Calculated properties

MnCuFeGe$_{3}$ (Imma, orthorhombic) by DFT-LDA → magnetic moment 0.31 μB/atom
Y$_{2}$ZrPd$_{9}$ (P4/mmm, tetragonal), In$_{\mathrm{Pd}}$ (site 4 of 4), 1-in-18 replacement by HSE06 hybrid DFT → density of states within about 0.4 eV of the Fermi level 0.145 states/eV per atom
trigonal Al6 Co1 Cu2 Rh1 (P3m1, No. 156), neutral Rh-on-Al antisite (next to 6 Al, 3 Co, 1 Cu and 1 Rh), pure-element reservoirs, 30-atom supercell by DFT (PBEsol) → formation energy 0.93 eV
CuGa2AsTe2 (I-4m2), (100) surface, 8.3 Å film by HSE12s → electron affinity 3.88 eV
Cs$_{2}$In$_{2}$As$_{2}$O(010) (C2/m, monoclinic), slab thickness = 8.7 Å by AM05 → ionization potential 3.43 eV
In$_{3}$La$_{2}$YGa$_{3}$ (Amm2, orthorhombic) by WC → density of states within about 0.4 eV of the Fermi level 0.586 states/eV per atom
ordered GaSe$_{0.625}$S$_{0.375}$ (P3m1, trigonal), neutral v$_{\mathrm{Se}}$ (site 2 of 5), 48-atom cell, μ$_{i}$ = μ$_{i}$(pure element) by DFT-LDA (remark: doubtful: it includes the strain energy of another functional's geometry) → formation energy 2.71 eV
In$_{3}$Ga$_{4}$Ge$_{2}$(10$\bar{1}$0) (P$\bar{6}$2m, hexagonal), slab thickness = 12.5 Å by DFT (PBEsol) → calculated band gap 0.00 eV